Computed values

| Formula | Symmetry | Case | Theory | Result |
|---|---|---|---|---|
| TiReSe4 | - | sheet | GGA-PBE | average nearest-neighbor distance ⟨dNN⟩ 2.527 Å; thickness between the outermost atoms 3.326 Å; lattice parameter along the a axis 3.342 Å; unit-cell edge length b 5.886 Å; ⟨dNN⟩ (Ti site, 6-fold coordination) 2.561 Å |
| cuprite (Cu2O) | - | ε = +2% along [110], all other strain components zero | GGA-PBEsol | average nearest-neighbor distance ⟨dNN⟩ 1.852 Å; distance from oxygen to the closest atom in its first coordination shell 1.851 Å; d_max from O to its first coordination shell 1.853 Å |
| Bi2S3 | - | nanosheet | r²SCAN | average nearest-neighbor distance ⟨dNN⟩ 2.623 Å; thickness between the outermost atoms 6.356 Å; lattice parameter along the a axis 4.012 Å; unit-cell edge length b 9.342 Å; d_avg (S site to first-shell neighbours) 2.740 Å |
| Ba3HfSn2O9 | Pmmm | on the lattice of Ba3HfTi2O9 | r²SCAN | average nearest-neighbor distance ⟨dNN⟩ 2.193 Å; ⟨dNN⟩ (Sn site, 5-fold coordination) 2.028 Å |